With LAK on r2SCAN geometries, we obtain for a Ga atom (bonded to 4 O; 3.03 Å from the defect) at interstitial H (charge +1; as a hydroxyl; nearest metals Ga at 2.3 Å, In at 2.5 Å, Ga at 2.5 Å, Zn at 2.6 Å and Ga at 2.7 Å) in amorphous InGaZnO₄ generated with a cooling rate of 270 K/ps (remark: such values missed their lab check; a learned potential made the glass) a quadrupole coupling C_Q of ⁷¹Ga of -25.5 MHz.
Calculations on a Ga atom (bonded to 4 O; 3.19 Å from the defect) at an O vacancy holding one H (charge +1; as H on metal; the missing O was bonded to 2 In and 1 Zn; nearest metals In at 1.9 Å, Zn at 2.3 Å, In at 2.6 Å, Ga at 2.9 Å and Ga at 3.3 Å) in a-InGaZnO (In:Ga:Zn = 3:2:1) with r2SCAN meta-GGA (remark: such values missed their lab check; a learned potential made the glass; includes a lasting rearrangement of the glass; the sign means little, as η is near 1) yield a quadrupole coupling C_Q of ⁷¹Ga of -9.8 MHz and a field-gradient asymmetry η of 0.94.
With r2SCAN meta-GGA, we obtain for a Ga atom (bonded to 5 O; 3.67 Å from the defect) at an O vacancy (charge 0; the missing O was bonded to 1 In and 3 Ga; nearest metals Ga at 1.3 Å, In at 2.2 Å, Ga at 2.4 Å, Ga at 3.0 Å and In at 3.5 Å) in amorphous In-Ga mixed oxide with a molar In-to-Ga ratio of 1:5 (remark: such values missed their lab check; a learned potential made the glass) a quadrupole coupling C_Q of ⁷¹Ga of -19.9 MHz and a field-gradient asymmetry η of 0.48.
Calculations on a Ga atom (bonded to 4 O at 1.82 to 1.94 Å) in amorphous In-Ga-Zn oxide (In:Ga:Zn = 1:3:2) (defect-free, quenched sample 1) with HSE06 on r2SCAN geometries (remark: such values missed their lab check; a learned potential made the glass) yield a quadrupole coupling C_Q of ⁷¹Ga of -21.0 MHz.
Calculations on a Ga atom (bonded to 4 O at 1.80 to 1.87 Å) (the lower in coupling of 2 such) in amorphous Ga-Zn mixed oxide with a molar Ga-to-Zn ratio of 2:1 (defect-free, quenched sample 1) with LAK on r2SCAN geometries (remark: such values missed their lab check; a learned potential made the glass) yield a quadrupole coupling C_Q of ⁷¹Ga of -13.3 MHz.
Calculations on a Ga atom (bonded to 4 O; 3.50 Å from the defect) at interstitial H (charge -1; as a hydroxyl; nearest metals Ga at 2.4 Å, Ga at 2.4 Å, Ga at 2.8 Å, Ga at 3.2 Å and Ga at 3.4 Å) in amorphous Ga2O3 with r2SCAN meta-GGA (remark: such values missed their lab check; a learned potential made the glass; metals trap two of the electrons, and in HSE06 such forms are almost never as stable as charge +1; includes a lasting rearrangement of the glass) yield a quadrupole coupling C_Q of ⁷¹Ga of 15.7 MHz and a field-gradient asymmetry η of 0.31.
With LAK on r2SCAN geometries, we obtain for a Ga atom (bonded to 4 O at 1.81 to 1.90 Å) (the lower in coupling of 2 such) in a-InGaZnO (In:Ga:Zn = 2:2:1) (defect-free, quenched sample 3) (remark: such values missed their lab check; a learned potential made the glass) a quadrupole coupling C_Q of ⁷¹Ga of 16.7 MHz.
With r2SCAN with semicore states, we obtain for a Ga atom (bonded to 4 O at 1.79 to 1.89 Å) in a-InGaZnO (In:Ga:Zn = 4:2:3) (defect-free, quenched sample 1) (remark: such values missed their lab check; a learned potential made the glass) a quadrupole coupling C_Q of ⁷¹Ga of 17.0 MHz.